Compound, Space group, Method, Result
PdNa2F5, C2/c, r2SCAN+rVV10, density 3.75 g/cm³; energy above competing phases 7 meV/atom; cohesive energy 3.69 eV/atom
Rh2Gd, Fd-3m, DFT-r2SCAN, density 11.33 g/cm³; energy above competing phases -101 meV/atom; cohesive energy 5.70 eV/atom; states at Fermi level 0.48 per eV per atom